{"formula": "spinel cadmium indate", "sg": "Fd-3m, No. 227", "case": "-2.4% (111) biaxial strain", "xc": "DD-RSH-CAM", "calculated Eg [eV]": 3.77}
{"formula": "orthorhombic BaMg2O3", "sg": "Immm, No. 71", "case": "at 12 gigapascals", "xc": "DD-r2SCANH", "calculated Eg [eV]": 6.04}
{"formula": "rhombohedral In2BiSe", "sg": "R-3m, No. 166", "xc": "DFT-r2SCAN", "calculated Eg [eV]": 0.00}
{"formula": "tetragonal Hf4CoPd", "sg": "P4/mmm, No. 123", "xc": "DFT-HSE06", "calculated Eg [eV]": 0.00}
{"formula": "orthorhombic VRu3", "sg": "Pmm2, No. 25", "xc": "DFT (LDA)", "calculated Eg [eV]": 0.00}
{"formula": "orthorhombic GeNb3C3Sn", "sg": "Amm2, No. 38", "xc": "HISS", "calculated Eg [eV]": 0.00}
{"formula": "tetragonal FrNa2AsTe4", "sg": "I-42m, No. 121", "xc": "DFT-HSE06", "calculated Eg [eV]": 1.17}
{"formula": "tetragonal B2PAs", "sg": "P-4m2, No. 115", "case": "at 16 gigapascals", "xc": "r2SCAN+D3(BJ)", "calculated Eg [eV]": 1.18}
{"formula": "tetragonal Ti2TaNbGe4As4", "sg": "I4mm, No. 107", "xc": "r2SCAN+SOC", "calculated Eg [eV]": 0.00}
{"formula": "InSbSeTe2", "sg": "C2/m", "xc": "M05-2X", "remark": "doubtful", "calculated Eg [eV]": 2.16}
{"formula": "tetragonal K2Mg2PSb", "sg": "P4mm, No. 99", "xc": "MGGAC", "calculated Eg [eV]": 2.31}
{"formula": "tetragonal Ti2Mo", "sg": "I4/mmm, No. 139", "xc": "DFT-HSE06", "calculated Eg [eV]": 0.00}